crystal; system; method; remark; result
amorphous SiO2 with a surface Si-CH3 density of 4.1 nm⁻²; "C atom (in C12H28HfO4; bonded to 3 H and C; one of 8 alike) of reacted Hf(OiPr)4 (split into C9H21HfO3 (on O) and C3H7O (on Si)), coverage 0.34 per nm²"; HSE06 ΔSCF on r2SCAN+rVV10 geometries; "its lab check passed, but had no case like this; one small patch, and a learned potential made the glass; other products may be lower"; C 1s binding energy (referenced to the vacuum level of the adsorbate-free surface, calibrated to one measured line) 289.94 eV
hydroxylated monoclinic ZrO2(-111) surface (4.5 bridging OH/nm²); "C atom (in C7H11NZr; bonded to 3 H and N; one of 2 alike) of the adsorbed product of the step O-H* + O-Zr(C5H5)(NMe2)2* → (O)2Zr(C5H5)(NMe2)* + HNMe2 (earlier: ZrCp(NMe2)3 binds at O-H and loses NMe2 as HNMe2), coverage 0.75 per nm²"; HSE06 ΔSCF on r2SCAN+rVV10 geometries; "its lab check passed, but had no case like this; the product may have lower forms"; C 1s binding energy (referenced to the vacuum level of the adsorbate-free surface, calibrated to one measured line) 289.94 eV
clean β-Si3N4(0001) slab; "C atom (bonded to 3 H and C; one of 4 alike) of intact adsorbed Hf(NEtMe)4, coverage 0.67 per nm²"; PBEsol ΔSCF on r2SCAN+rVV10 geometries; "its lab check passed, but had no case like this; the surface is metastable, as it has a lower form; partly dissociated, with a bond stretched by over 18%"; C 1s binding energy (referenced to the vacuum level of the adsorbate-free surface, calibrated to one measured line) 290.44 eV
pristine anatase TiO2(101); C atom (bonded to 3 H and Al, and to Ti of the surface) of intact adsorbed AlMe3, coverage 0.86 per nm²; HSE06 ΔSCF on r2SCAN+rVV10 geometries; its lab check passed, but had no case like this; C 1s binding energy (referenced to the vacuum level of the adsorbate-free surface, calibrated to one measured line) 288.70 eV
bare α-Al2O3(1-102); C atom (bonded to 3 H and C) of intact adsorbed EtSH, coverage 0.82 per nm²; r2SCAN ΔSCF on r2SCAN+rVV10 geometries; "its lab check passed, but had no case like this; at best metastable, as a reacted form is lower"; C 1s binding energy (referenced to the vacuum level of the adsorbate-free surface, calibrated to one measured line) 290.57 eV
bare (110)-oriented tungsten surface; "C atom (in CO; bonded to O, and to 4 W of the surface) of the adsorbed product of the step CCTBA → CO* + C11H10Co2O5* (CCTBA dissociates at its Co-C bond), coverage 0.88 per nm²"; r2SCAN ΔSCF on r2SCAN+rVV10 geometries; "its lab check passed, but had no case like this; the product may have lower forms"; binding energy of the C 1s photoemission line (zero at the Fermi level, calibrated using one measured line) 284.70 eV
non-crystalline HfO2 carrying 6.7 OH per nm² of surface; "C atom (bonded to 3 H and C; one of 3 alike) of intact adsorbed tBuOH, coverage 0.84 per nm²"; HSE06 ΔSCF on r2SCAN+rVV10 geometries; "its lab check passed, but had no case like this; one small patch, and a learned potential made the glass"; C 1s binding energy (referenced to the vacuum level of the adsorbate-free surface, calibrated to one measured line) 289.80 eV
bare Mo(110); "C atom (in C4H11NSi; bonded to 2 H, N and C) of reacted SiH3(NEt2) (split into C4H11NSi (on Mo) and 2 × H (on Mo)), coverage 0.89 per nm²"; r2SCAN ΔSCF on r2SCAN+rVV10 geometries; "its lab check passed, but had no case like this; other products may be lower"; binding energy of the C 1s photoemission line (zero at the Fermi level, calibrated using one measured line) 285.87 eV